DFT results

Si32P4O74 model of phosphosilicate glass with one phosphorus atom per eight silicon atoms, reaction Si-O + H2S → Si-SH + H-O of one molecule with one Si-O bond, for one representative 1.61 Å Si–O bond, attacked Si coordinated by 4 O, leaving O by 2 Si, Si–O–Si angle 158° / r2SCAN on r2SCAN+rVV10 geometries (remark: not checked against measurements; the glass is a bond-switching model) / reactant complex energy with respect to the isolated molecule and the empty glass 0.12 eV
Si52N56H16 supercell representing Si-rich amorphous SiN:H with 13 at% H, reaction Si-N + HCl → Si-Cl + H-N of one molecule with one Si-N bond, attack on Si with 3 N and 1 Si neighbours at one 1.76 Å bond chosen for a low-lying transition state, the departing N joined to 3 Si at 106° and 117° to the bond / r2SCAN on r2SCAN+rVV10 geometries (remark: not checked against measurements; the glass is a bond-switching model) / reactant complex energy with respect to the isolated molecule and the empty glass -0.09 eV